Calculated properties

Crystal, Space group, Case, Theory, Result, experimental value
AgLaSb2, No. 129, -, LDA, volume 25 Å³ per atom, -
Mg3Sb2, P-3m1, on the r2SCAN+rVV10 structure, AFQMC, cohesive energy 2.61 eV per atom, -
rock-salt yttrium monosulfide, -, -, vdW-DF3-opt2, lattice constant a 5.493 Å, "a = 5.493 Å (NaCl type, 298 K)"
α-iron(III) oxide, No. 167, -, HSEsol, calculated least direct gap 3.34 eV, "smallest direct gap 2.58 eV (corundum, photoelectrochemical spectral response)"